DFT results

r2SCAN+rVV10 predicts that amorphous In53Ge28Ga19 oxide (remark: a learned potential made the glass) has a harmonic specific heat at 100 K of 0.181 J g⁻¹ K⁻¹, a harmonic specific heat at 150 K of 0.264 J g⁻¹ K⁻¹, a harmonic specific heat at 200 K of 0.328 J g⁻¹ K⁻¹, a harmonic specific heat at 250 K of 0.376 J g⁻¹ K⁻¹, a harmonic specific heat at 300 K of 0.412 J g⁻¹ K⁻¹ and a harmonic specific heat at 400 K of 0.459 J g⁻¹ K⁻¹.